| Crystal | System | Functional | Remark | Result |
|---|---|---|---|---|
| clean Mo(110) surface | reaction Mo(CO)6 → Mo(CO)5* + CO* at a full inhibitor layer of 3-hexyne (bound by hexyne → C6H9* + ½ H2; 3.3 per nm²), supercell area 1.54 nm², p_gas = 10 Pa | transition-state theory on optB88-vdW//r2SCAN+rVV10 | not checked against measurements; an unconfirmed saddle; with estimated vibrations | log10 of net reaction events per site per second at 150 °C, disregarding competing reactions -20.1; log10 of net reaction events per site per second at 250 °C, disregarding competing reactions -17.0; log10 of net reaction events per site per second at 350 °C, disregarding competing reactions -14.8 |
| Si-H-terminated α-cristobalite SiO2(101) (4.9 groups/nm²) | reaction Ru(PhEt)(Et-chd) → Ru(PhEt)* + Et-chd (with further changes of bonds; Ru(PhEt)(Et-chd) = (1-ethyl-1,4-cyclohexadiene)(ethylbenzene)ruthenium), supercell area 1.63 nm², p_gas = 10 Pa | transition-state theory on HSE06-D3(BJ)//r2SCAN+rVV10 | r2SCAN+rVV10 missed its lab check on sticking probabilities; a lower path may exist; an upper limit; from a constrained structure, not a true saddle; with estimated vibrations | Arrhenius activation energy for reaction from the adsorbed state (250 °C) 1.48 eV; log10 of the rate constant from the adsorbed state in s⁻¹ at 250 °C -0.8; log10 γ (γ = reaction probability per collision) at 250 °C -11.7 |
| 2×1-reconstructed Si(100) with both atoms of each dimer terminated by one H apiece | reaction C4H10O3P* + H2 → BuPO3H2 + H* at a full inhibitor layer of butylphosphonic acid (bound by BuPO3H2 + H* → PC4H10O3* + H2; 5.1 per nm²), 1.18 nm² surface unit cell | HSE06-D3(BJ)//r2SCAN+rVV10 | r2SCAN+rVV10 missed its lab check on layers' densities and losses | reaction energy from the separated reactants to the separated products 1.61 eV |
| bare TiN(100) | bis(cyclopentadienyl)nickel adsorbed on a full inhibitor layer of aniline (bound by aniline → C6H6N* + ½ H2; 4.5 per nm²), 1.78 nm² cell | r2SCAN+rVV10 | not checked against measurements; its electronic state is in doubt | molecular ΔE_ads (negative for binding) -0.49 eV |
| clean Ru(0001) surface | reaction Ru(tmm)(CO)3 → Ru(tmm)(CO)2* + CO* (Ru(tmm)(CO)3 = tricarbonyl(trimethylenemethane)ruthenium) at a full inhibitor layer of 1-hexene (bound by BuCHCH2 → C6H11* + ½ H2; 4.4 per nm²), 1.57 nm² surface unit cell | r2SCAN+rVV10 | an unconfirmed saddle; the inhibitors move aside, over an unknown barrier | shorter reacting Ru-C distance at the transition state 1.98 angstrom; longer reacting Ru-C distance at the transition state 2.45 angstrom; interatomic distance of the reacting Ru–Ru pair in the TS geometry 2.65 angstrom |
| a-MoO3 with 4.1 OH/nm² (Mo native oxide model) | MoCl5 adsorbed on a full inhibitor layer of pyridine (bound by pyridine → C5H4N* + H*; 2.0 per nm²), 1.46 nm² surface unit cell | HSE06-D3(BJ)//r2SCAN+rVV10 | not checked against measurements; includes a rearrangement of the surface; its electronic state is in doubt; one patch of a glass that a learned potential made | molecular ΔE_ads (negative for binding) -1.82 eV |
| O-precovered W(110) (θ = 0.5 ML, threefold hollows, 2×1 structure) | MoCl5 adsorbed on a full inhibitor layer of (dimethylamino)trimethylsilane (bound by SiMe3(NMe2) → SiC3H9* + C2H6N*; 1.2 per nm²), less one molecule per cell,, 1.70 nm² surface unit cell | transition-state theory on rev-vdW-DF2//r2SCAN+rVV10 | not checked against measurements; with estimated vibrations | Arrhenius Ea for molecular desorption at 400 °C 2.96 eV; log10 of the rate constant for non-dissociative desorption in s⁻¹ at 250 °C -11.0; log10 of the rate constant for non-dissociative desorption in s⁻¹ at 400 °C -4.6; log10 of the rate constant for non-dissociative desorption in s⁻¹ at 550 °C -0.5 |
| 4H-SiC(0001) with 1 ML of H (one atop each surface Si) | reaction Ru(dmbd)(CO)3 → Ru(dmbd)(CO)2* + CO (Ru(dmbd)(CO)3 = tricarbonyl(2,3-dimethylbutadiene)ruthenium), supercell area 0.98 nm², p_gas = 10 Pa | transition-state theory on ωB97M-V//r2SCAN+rVV10 | r2SCAN+rVV10 missed its lab check on sticking probabilities; on the hexagonally stacked one of this polytype's two terraces | log10 of net reaction events per site per second at 150 °C, disregarding competing reactions -12.7; log10 of net reaction events per site per second at 250 °C, disregarding competing reactions -10.3; log10 of net reaction events per site per second at 350 °C, disregarding competing reactions -8.6; log10 of net reaction events per site per second at 450 °C, disregarding competing reactions -7.4 |
| bare RuO2(110) | HfCl4 adsorbed on a full inhibitor layer of aniline (bound by aniline → C6H6N* + H*; 1.7 per nm²), 1.18 nm² cell | optB88-vdW//r2SCAN+rVV10 | not checked against measurements; its electronic state is in doubt; r2SCAN+rVV10's magnetism here may be an artefact | molecular ΔE_ads (negative for binding) -2.85 eV |
| amorphous HfO2 surface with an OH density of 6.7 nm⁻² | reaction [C5H7O2]* + MoCl5 → Cl* + [C5H7O2]MoCl4* at a full inhibitor layer of acetylacetone (enol) (bound by Hacac + OH* → C5H7O2* + H2O; 3.3 per nm²), supercell area 1.19 nm², p_gas = 10 Pa | transition-state theory on HSE06-D3(BJ)//r2SCAN+rVV10 | not checked against measurements; an electron may have moved between the precursor and the surface; its electronic state is in doubt; one patch of a glass that a learned potential made; the adsorbed precursor is ionized, so this holds only at about one per cell; the product can fall back, so it assumes a further step that takes 1 s; with estimated vibrations | log10 of net reaction events per site per second at 250 °C, disregarding competing reactions -13.7; log10 of net reaction events per site per second at 400 °C, disregarding competing reactions -13.8; log10 of net reaction events per site per second at 550 °C, disregarding competing reactions -13.8 |
| clean (010) surface of orthorhombic NiSi (Pnma, b < a and b < c) | reaction [C4H9S]* + Hf(NMe2)4 → NMe2* + [C4H9S]Hf(NMe2)3 (Hf(NMe2)4 = tetrakis(dimethylamido)hafnium) at a full inhibitor layer of butanethiol (bound by BuSH → C4H9S* + H*; 4.4 per nm²), supercell area 1.13 nm², p_gas = 10 Pa | transition-state theory on r2SCAN+rVV10 | not checked against measurements; crowded by its periodic images; from a constrained structure, not a true saddle; the final products' energy is unknown; the slab has a lower form; with estimated vibrations | log10 of net reaction events per site per second at 150 °C, disregarding competing reactions -48.2; log10 of net reaction events per site per second at 250 °C, disregarding competing reactions -40.3; log10 of net reaction events per site per second at 350 °C, disregarding competing reactions -35.0 |
| clean Cu(110) surface | reaction Ru(tmm)(CO)3 → Ru(CO)3* + tmm* (Ru(tmm)(CO)3 = tricarbonyl(trimethylenemethane)ruthenium) at a full inhibitor layer of (dimethylamino)trimethylsilane (bound by SiMe3(NMe2) → SiC5H14N* + ½ H2; 1.9 per nm²), less one molecule per cell,, 1.08 nm² surface unit cell | optB88-vdW//r2SCAN+rVV10 | not checked against measurements | adsorbed-product state energy with respect to the isolated reactants -1.80 eV |
| Co native oxide surface model: wurtzite CoO(0001), 5.7 OH/nm², all bridging | reaction C4H9O3P* + H* + H2O → BuPO3H2 + OH* at a full inhibitor layer of butylphosphonic acid (bound by BuPO3H2 → PC4H10O3* + H*; 2.8 per nm²), 1.40 nm² surface unit cell | HSE06-D3(BJ)//r2SCAN+rVV10 | r2SCAN+rVV10 missed its lab check on layers' densities and losses; a higher saddle may lie on the way; an unconfirmed saddle; includes a rearrangement of the surface | Ea from the adsorbed state 1.22 eV |
| amorphous WO3 surface bearing 4.1 OH groups per square nanometer, a model of the native oxide on W metal | H2O adsorbed on a full inhibitor layer of butylphosphonic acid (bound by BuPO3H2 + OH* → PC4H10O3* + H2O; 1.4 per nm²), 1.46 nm² surface unit cell | transition-state theory on optB88-vdW//r2SCAN+rVV10 | r2SCAN+rVV10 missed its lab check on layers' densities and losses; one patch of a glass that a learned potential made | Arrhenius Ea for molecular desorption at 250 °C 0.55 eV; log10 of the rate constant for non-dissociative desorption in s⁻¹ at 150 °C 9.9; log10 of the rate constant for non-dissociative desorption in s⁻¹ at 250 °C 11.1; log10 of the rate constant for non-dissociative desorption in s⁻¹ at 350 °C 12.0; log10 of the rate constant for non-dissociative desorption in s⁻¹ at 450 °C 12.6 |
| a-Al2O3/O-Mo(PhEt)(PhEt·H)* with 7.2 OH nm⁻², formed via O-H* + Mo(PhEt)2 → O-Mo(PhEt)(PhEt·H)* | reaction Mo(PhEt)(PhEt·H)* + H2 → MoH(PhEt)* + PhEt·H2, supercell area 2.22 nm², p_gas = 10 Pa | transition-state theory on r2SCAN+rVV10 | not checked against measurements; one patch of a glass that a learned potential made; the slab has a lower form; with estimated vibrations | Ea,des of the gaseous product at 250 °C (Arrhenius) 1.15 eV; log10 A (s⁻¹) for desorption of the gaseous product at 250 °C 19.5; decadic logarithm of the rate constant for release of the gaseous product from the surface in s⁻¹ at 250 °C 8.4 |
| clean Co(0001) surface | reaction Ru(EtCp)2 → Ru(EtCp)* + EtCp* (Ru(EtCp)2 = bis(ethylcyclopentadienyl)ruthenium) at a full inhibitor layer of trimethoxy(propyl)silane (bound by Si(nPr)(OMe)3 → SiC6H15O3* + ½ H2; 1.4 per nm²), supercell area 1.47 nm², p_gas = 10 Pa | transition-state theory on r2SCAN+rVV10 | not checked against measurements; from a constrained structure, not a true saddle; with estimated vibrations | log10 of the rate constant from the adsorbed state in s⁻¹ at 250 °C 4.2 |